* Ba2N (space group R-3m): GGA-PBEsol DOS within ~0.2 eV of E_F 0.665 states/eV per atom, mean Fermi velocity ⟨v_F⟩ 2.779 10⁵ m/s, direction-averaged ω_p 2.209 eV, ω_p (basal plane) 2.601 eV, intraband plasma frequency ω_p (E ∥ c) 1.055 eV, mean ρ_0 × λ over crystal directions 29.97 10⁻¹⁶ Ω m²
* TiV2NbO8 (space group Cmm2), +1.5% shear, axes [001] and [100]: GGA-PBEsol DOS within ~0.4 eV of E_F 0.387 states/eV per atom, spin polarisation of the electronic states near the Fermi level 88.44 %, largest local magnetic moment (spin contribution) 1.415 Bohr magnetons
* SrPb2Zr2Nb2O12 (space group R-3m), keeping the Ba2SrZr2Nb2O12 lattice: GGA-PBE harmonic mean of the directional hole effective masses 1.594 m_e
* Co5Ag2Cu (space group P3m1), -1.5% biaxial strain in the (0001) plane: EAM (force field) V/N 13 Å³/atom